When Cs2 Hg1 Sn1 Te4 (I-42m) is calculated with r2SCAN+rVV10, the modulus of rigidity is 10.3 GPa and the elastic modulus is 26.2 GPa.

When SrGe2 (P-3m1) is calculated with PBE, the ΔEf is -0.50 eV per atom.